DFT results

r²SCAN gives SrSiF6 (R-3) an elastic stiffness constant C11 of 32.3 GPa, an elastic stiffness constant C12 of -3.7 GPa, an elastic stiffness constant C13 of 8.8 GPa, an elastic stiffness constant C33 of 46.6 GPa, an elastic stiffness constant C44 of 27.6 GPa and an elastic stiffness constant C14 of -11.6 GPa.
r2SCAN+rVV10 predicts that GaPSe4 (P21/c) has an elastic stiffness constant C46 of -2.0 GPa.
r²SCAN predicts that Y3Ga2Ge2 (C2/m) has an elastic stiffness constant C46 of 0.2 GPa.
r2SCAN+rVV10 gives BaSeF (C2/m) an elastic stiffness constant C11 of 82.4 GPa, an elastic stiffness constant C12 of 29.3 GPa, an elastic stiffness constant C13 of 38.2 GPa, an elastic stiffness constant C22 of 92.3 GPa, an elastic stiffness constant C23 of 33.5 GPa and an elastic stiffness constant C33 of 55.6 GPa.
r2SCAN+U gives Na2MnU2(C2O4)6·4H2O (P-1) an elastic stiffness constant C11 of 109 GPa, an elastic stiffness constant C12 of 17.7 GPa, an elastic stiffness constant C13 of 21.6 GPa, an elastic stiffness constant C22 of 95.2 GPa, an elastic stiffness constant C23 of 28.6 GPa and an elastic stiffness constant C33 of 69.9 GPa.
r2SCAN+U gives Ni2Ti3V(PO4)6 (P1) an elastic stiffness constant C11 of 197 GPa, an elastic stiffness constant C12 of 109 GPa, an elastic stiffness constant C13 of 110 GPa, an elastic stiffness constant C22 of 227 GPa, an elastic stiffness constant C23 of 109 GPa and an elastic stiffness constant C33 of 234 GPa.
r²SCAN gives TlClO3 (R3m) an elastic stiffness constant C11 of 45.0 GPa, an elastic stiffness constant C12 of 19.9 GPa, an elastic stiffness constant C13 of 18.0 GPa, an elastic stiffness constant C33 of 23.4 GPa, an elastic stiffness constant C44 of 12.1 GPa and an elastic stiffness constant C14 of -1.0 GPa.
r²SCAN predicts that CeIrSb (Pnma) has an elastic stiffness constant C11 of 151 GPa, an elastic stiffness constant C12 of 61.8 GPa, an elastic stiffness constant C13 of 76.1 GPa, an elastic stiffness constant C22 of 191 GPa, an elastic stiffness constant C23 of 121 GPa and an elastic stiffness constant C33 of 191 GPa.
r²SCAN gives La2YScO6 (P21/c) an elastic stiffness constant C11 of 262 GPa, an elastic stiffness constant C12 of 121 GPa, an elastic stiffness constant C13 of 107 GPa, an elastic stiffness constant C22 of 257 GPa, an elastic stiffness constant C23 of 104 GPa and an elastic stiffness constant C33 of 225 GPa.
r²SCAN predicts that ZnInGaSn (F-43m) (remark: elastically unstable) has an elastic stiffness constant C11 of 48.3 GPa, an elastic stiffness constant C12 of 52.5 GPa and an elastic stiffness constant C44 of -0.5 GPa.
r²SCAN predicts that Sc3Zn2Al (Cmmm) has an elastic stiffness constant C44 of 82.6 GPa, an elastic stiffness constant C55 of 84.8 GPa and an elastic stiffness constant C66 of 12.8 GPa.
r²SCAN predicts that Sr2Zn2Al (Immm) has an elastic stiffness constant C44 of 24.1 GPa, an elastic stiffness constant C55 of 12.1 GPa and an elastic stiffness constant C66 of 39.3 GPa.
r²SCAN gives Ta14WIr (Cmmm) an elastic stiffness constant C11 of 326 GPa, an elastic stiffness constant C12 of 168 GPa, an elastic stiffness constant C13 of 164 GPa, an elastic stiffness constant C22 of 320 GPa, an elastic stiffness constant C23 of 168 GPa and an elastic stiffness constant C33 of 327 GPa.
r²SCAN predicts that Ti3CrCo2 (Cmmm) has an elastic stiffness constant C44 of 75.0 GPa, an elastic stiffness constant C55 of 70.0 GPa and an elastic stiffness constant C66 of 60.6 GPa.
r2SCAN+rVV10 predicts that C10H14ClNO3 (P21) has an elastic stiffness constant C11 of 18.0 GPa, an elastic stiffness constant C12 of 10.4 GPa, an elastic stiffness constant C13 of 10.8 GPa, an elastic stiffness constant C22 of 22.0 GPa, an elastic stiffness constant C23 of 6.6 GPa and an elastic stiffness constant C33 of 21.6 GPa.
r²SCAN gives YBiO3 (R3c) an elastic stiffness constant C11 of 111 GPa, an elastic stiffness constant C12 of 54.8 GPa, an elastic stiffness constant C13 of 14.7 GPa, an elastic stiffness constant C33 of 70.5 GPa, an elastic stiffness constant C44 of 27.2 GPa and an elastic stiffness constant C14 of 13.1 GPa.
r2SCAN+rVV10 gives C6H8Li2O4 (P-1) an elastic stiffness constant C45 of -0.3 GPa, an elastic stiffness constant C46 of 1.2 GPa and an elastic stiffness constant C56 of -0.1 GPa.
r²SCAN predicts that Ni2PtCu (I4/mmm) has an elastic stiffness constant C11 of 279 GPa, an elastic stiffness constant C12 of 183 GPa, an elastic stiffness constant C13 of 177 GPa, an elastic stiffness constant C33 of 285 GPa, an elastic stiffness constant C44 of 109 GPa and an elastic stiffness constant C66 of 108 GPa.
r2SCAN+rVV10 gives C2H6NaO3PSe (P21/c) an elastic stiffness constant C46 of -0.7 GPa.
r²SCAN predicts that Sc2Ir3Al (Cmmm) has an elastic stiffness constant C11 of 331 GPa, an elastic stiffness constant C12 of 124 GPa, an elastic stiffness constant C13 of 144 GPa, an elastic stiffness constant C22 of 343 GPa, an elastic stiffness constant C23 of 140 GPa and an elastic stiffness constant C33 of 309 GPa.
r²SCAN gives Sr5(BO3)3Br (C2221) an elastic stiffness constant C44 of 27.9 GPa, an elastic stiffness constant C55 of 11.4 GPa and an elastic stiffness constant C66 of 29.5 GPa.
r2SCAN+U predicts that Fe9Ti7O24 (P1) has an elastic stiffness constant C44 of 79.1 GPa, an elastic stiffness constant C55 of 72.5 GPa, an elastic stiffness constant C66 of 62.2 GPa, an elastic stiffness constant C14 of -14.2 GPa, an elastic stiffness constant C15 of -6.5 GPa and an elastic stiffness constant C16 of -0.4 GPa.
r²SCAN predicts that MgZn4Ga5 (C2/m) (remark: elastically unstable) has an elastic stiffness constant C44 of 13.0 GPa, an elastic stiffness constant C55 of 31.6 GPa, an elastic stiffness constant C66 of 0.7 GPa, an elastic stiffness constant C15 of -2.9 GPa, an elastic stiffness constant C25 of -12.8 GPa and an elastic stiffness constant C35 of 12.7 GPa.
r²SCAN predicts that layered perovskite RbLaTa2O7 has an elastic stiffness constant C11 of 259 GPa, an elastic stiffness constant C12 of 9.3 GPa, an elastic stiffness constant C13 of 47.5 GPa, an elastic stiffness constant C33 of 104 GPa, an elastic stiffness constant C44 of 6.3 GPa and an elastic stiffness constant C66 of 64.4 GPa.